Calculated properties

With WC, we obtain for Nb2MoAl12 [Cm, no. 8] an electronic density of states near the Fermi level (within about 0.4 eV) of 0.456 states/eV per atom. With r²SCAN, we obtain for Mo3Re2S10 [Cm, no. 8] an electronic density of states near the Fermi level (within about 0.4 eV) of 0.331 states/eV per atom. Calculations on a Pt-on-Ca substitution (PtCa) in CaTi2O4 [Cmcm, no. 63] (1 out of 6) with r2SCAN+SOC yield an electronic density of states near the Fermi level (within about 0.4 eV) of 0.380 states/eV per atom. With r²SCAN, we obtain for a W-on-Ta substitution (W_Ta) in Ta4V3Rh [P4/mmm, no. 123] (1 out of 16) an electronic density of states near the Fermi level (within about 0.4 eV) of 1.024 states/eV per atom.